Crystal; Symmetry; System; Method; Remark; Result
BaCaZnP2; Cmc21; -; r²SCAN+rVV10 and r²SCAN; -; "frequency of the strongest IR mode 250 1/cm; integrated intensity of the strongest infrared absorption band 808 km/mol; total intensity of the IR-active modes 2556 km/mol; highest polar longitudinal optical phonon frequency 323 1/cm"
rhombohedral LaWN₃; -; mobile holes (h⁺); HSE06+SOC; -; "(S²σ/τ)_max at T = 300 K 17 ×10¹⁰ W/(m K² s); (S²σ/τ)_max at T = 600 K 48 ×10¹⁰ W/(m K² s); (S²σ/τ)_max at T = 900 K 73 ×10¹⁰ W/(m K² s)"
vanadium tungsten selenide V₃WSe₈; No. 8; -; r²SCAN+U+rVV10 and PBEsol+U; -; "elastic stiffness constant C11 40.9 GPa; elastic stiffness constant C12 13.0 GPa; elastic stiffness constant C13 13.0 GPa; elastic stiffness constant C22 136 GPa; elastic stiffness constant C23 35.5 GPa; elastic stiffness constant C33 133 GPa"
NH₄NaPO₃F·H₂O; No. 7; electron transport; r²SCAN+SOC; -; "absolute Seebeck coefficient S(T = 300 K) at doping level N = 1e+18 cm⁻³ -410 uV/K; absolute Seebeck coefficient S(T = 300 K) at doping level N = 1e+19 cm⁻³ -219 uV/K; absolute Seebeck coefficient S(T = 300 K) at doping level N = 1e+20 cm⁻³ -71 uV/K"
Zr3Ni4Bi2Sb2; I-42m; -; HSE06+SOC; -; "σa/τ (undoped, 300 K) 3e-05 ×10¹⁸ per Ω m s; σa/τ (undoped, 600 K) 0.027 ×10¹⁸ per Ω m s; σa/τ (undoped, 900 K) 0.34 ×10¹⁸ per Ω m s; intrinsic σ/τ along c at 300 K 1.4e-05 ×10¹⁸ per Ω m s; intrinsic σ/τ along c at 600 K 0.016 ×10¹⁸ per Ω m s; intrinsic σ/τ along c at 900 K 0.23 ×10¹⁸ per Ω m s"
ordered In₀.₅Al₀.₅N; No. 33; mobile holes (h⁺); r²SCAN+SOC; -; "(S²σ/τ)_max at T = 300 K 17 ×10¹⁰ W/(m K² s); (S²σ/τ)_max at T = 600 K 40 ×10¹⁰ W/(m K² s); (S²σ/τ)_max at T = 900 K 53 ×10¹⁰ W/(m K² s)"
barium indium oxide Ba₈In₈O₁₉; No. 8; -; r2SCAN meta-GGA; -; "elastic stiffness constant C44 42.3 GPa; elastic stiffness constant C55 51.7 GPa; elastic stiffness constant C66 46.1 GPa; elastic stiffness constant C15 3.3 GPa; elastic stiffness constant C25 -8.0 GPa; elastic stiffness constant C35 2.5 GPa"
Heusler LiAg₂In; -; mobile holes (h⁺); r²SCAN+SOC; The undoped crystal's own electrons and holes change the coefficient by 10 μV/K or more up to 10²¹ per cm³ at 300 K, up to 10²¹ at 600 K and up to 10²¹ at 900 K, and the second set's often at heavier doping and lower temperature too. Those values hang on the overlap, and on giving electrons and holes the same relaxation time. r2SCAN can close a real gap; "absolute Seebeck coefficient S(T = 600 K) at doping level N = 1e+18 cm⁻³ 0 uV/K; absolute Seebeck coefficient S(T = 600 K) at doping level N = 1e+19 cm⁻³ 0 uV/K; absolute Seebeck coefficient S(T = 600 K) at doping level N = 1e+20 cm⁻³ 0 uV/K; absolute Seebeck coefficient S(T = 600 K) at doping level N = 1e+21 cm⁻³ 0 uV/K"
CaAl₂Ge₂O₈; No. 147; mobile holes (h⁺); r²SCAN+SOC; The holes are so heavy that they may hop rather than move in bands, which the calculation assumes; "(S²σ/τ)_max at T = 300 K 7.8 ×10¹⁰ W/(m K² s); (S²σ/τ)_max at T = 600 K 8.3 ×10¹⁰ W/(m K² s); (S²σ/τ)_max at T = 900 K 9.8 ×10¹⁰ W/(m K² s)"
yttrium rhodium carbide YRh₃C; No. 221; inner-shell 3d electrons of Y atoms, reference: yttrium, in space group 194; r2SCAN meta-GGA; -; "binding energy relative to the Fermi level 156.11 eV; core-level shift 0.31 eV; initial-state term of the binding energy shift ΔEB -0.48 eV; screening contribution to ΔEB 0.79 eV"
HgAl2Te4; I-4; -; r²SCAN+rVV10; -; "average vibrational frequency of the mercury atoms 61 1/cm; average vibrational frequency of the aluminum atoms 279 1/cm; average vibrational frequency of the tellurium atoms 104 1/cm"
beta-TeI; -; at T = 600 K; r²SCAN+rVV10; -; "lattice thermal conductivity κL 0.47 W m⁻¹ K⁻¹; lattice thermal conductivity without isotope scattering 0.48 W m⁻¹ K⁻¹; lattice thermal conductivity κL for 100 nm grains 0.44 W m⁻¹ K⁻¹; thermal diffusivity α (lattice only) 0.45 mm²/s; constant-volume heat capacity 1.06 MJ/(m³ K); heat-capacity-weighted anharmonic phonon linewidth as a percentage of frequency 7.5"